First-principles data

With PBEsol ΔSCF on r2SCAN+rVV10 geometries, we obtain for an S atom (in F2S; bonded to 2 F, and to 3 Co of the surface) of reacted SF4 (split into F2S (on Co) and 2 × F (on Co)) on adsorbate-free Co(0001) (surface coverage 1.19 nm⁻²) (remark: not checked against measurements; other products may be lower) a core-level S 2p3/2 binding-energy shift (relative to S bonded to 4 F in gaseous SF4, after adding the adsorbate-free surface's work function) of -7.31 eV.
Calculations on chromium on the titanium site in rutile (titanium(IV) oxide) (total magnetic moment 0 μB for q = +2 and 1 μB for q = +1) with DFT-r2SCAN (remark: a lower electronic state was found; depends on the cell's size; from an extrapolated curve; such barriers missed their lab check, and real ones can be far lower) yield a classical capture barrier from the configuration-coordinate curves (electron capture at charge +2) of 0.35 eV.
With HISS, we obtain for O_i in a-In-Ga-Zn-O (In:Ga:Zn = 4:2:3) (at a site where it rests at charge 0 as a peroxide ion, with O bonded to In at 2.14 Å, In at 2.25 Å, In at 2.34 Å, and O bonded to In at 2.15 Å) (remark: a learned potential made the glass; not checked against measurements, and a related check on crystals missed; one site in one model; includes a lasting rearrangement of the glass) a transition level below conduction band (0/-2) of 1.08 eV and a transition level above valence band (0/-2) of 2.07 eV.
Calculations on the gold interstitial in cubic aluminium antimonide with r2SCAN+rVV10 (remark: this charge state isn't settled) yield a Bader charge of the Au atom (defect charge +1) of -0.99 e and a Bader charge of the Au atom (defect charge -1) of -1.37 e.
With harmonic transition-state theory on r2SCAN+rVV10//rev-vdW-DF2, we obtain for Al(N(CH₃)₂)F* → Al(N(CH₃)₂)* + F* on Al-terminated NiAl(100) (remark: the same calculation in rev-vdW-DF2 missed its lab check on barriers) a log10 of the forward rate constant in s⁻¹ (200 °C) of 5.8, a log10 of the forward rate constant in s⁻¹ (300 °C) of 6.9, a log10 of the forward rate constant in s⁻¹ (400 °C) of 7.7 and a log10 of the backward rate constant in s⁻¹ (300 °C, per site at unit coverages) of 6.7.
With rev-vdW-DF2, we obtain for SiH₃N(CH₃)₂ on Si-terminated TaSi₂(10-12) with 7.9 preadsorbed CH₃O per nm² (in-plane cell area 1.53 nm²) (remark: this method missed its lab check on clean surfaces; the surface itself rearranges; the layer rearranges into a lower form than its reference; an adsorbed state may be short-lived; it may split as it lands; the layer has a lower arrangement that the search missed; the search may have missed a lower arrangement of the layer; may include a further rebuilding of the surface) an adsorption energy (negative if bound) of -0.34 eV.
Calculations on the etch step Br(g) → Br (on its neighbour Si), with the surface's Si-Si parted (the first reaction of Br• near the Si-Si chain bond of (*Si)(*SiF)2SiF) on Si(110) with every top Si atom bearing a single F (surface area of 1.25 nm² per cell) with rev-vdW-DF2//r2SCAN+rVV10 (remark: not checked against measurements; without the halogen atom's spin-orbit coupling) yield a reaction energy (from the separated reactants to the product) of -1.21 eV.
Calculations on the reaction Sn-O + HCl → Sn-Cl + H-O of one molecule with one Sn-O bond in SnO₂ (amorphous) (single 2.05 Å bond picked for low TS energy, attacked Sn 5-fold coordinated by O, leaving O 3-fold coordinated by Sn with its other bonds at 106° and 126° to this one) with r2SCAN on r2SCAN+rVV10 geometries (remark: the same calculation in r2SCAN+rVV10 missed its lab check on reaction energies; a learned potential made the glass; other bonds change too; the search is unsure in glasses with a metal; the molecule falls apart with no barrier; the attacked bond doesn't fully break) yield a reaction energy (from the free gas and the empty glass, negative if favourable) of 0.66 eV.